When PdCo4Fe5 [P4/mmm, tetragonal] is calculated with MACE-MPA-0 (machine-learned potential), the Hill shear modulus is 81.31 GPa, the E_VRH is 213.7 GPa, the elastic tensor component C11 is 264.5 GPa, the elastic tensor component C12 is 138.8 GPa, the elastic tensor component C13 is 170.1 GPa and the elastic tensor component C33 is 236.7 GPa.
When ZrSiN2O [P21, monoclinic] is calculated with r2SCAN, the polycrystalline transverse sound velocity is 3.432 km s⁻¹ and the Debye temperature from elastic constants is 454.3 K.